Computed values

With HSE06, we obtain for In2Ga3AlSb5As (Cm) (remark: doubtful: it includes the strain energy of another functional's geometry) an energy of mixing from In2Ga3AlAs6 and In2Ga3AlSb6 in the Cm structure of 16.22 meV/atom.

With r2SCAN, we obtain for In2Ga3AlSb3As3 (Cm) an energy of mixing from In2Ga3AlAs6 and In2Ga3AlSb6 in the Cm structure of 25.43 meV/atom.

With vdW-DF, we obtain for In2Ga3AlSbAs5 (No. 8) (remark: doubtful: it includes the strain energy of another functional's geometry) an energy of mixing from In2Ga3AlAs6 and In2Ga3AlSb6 in the Cm structure of 26.03 meV/atom.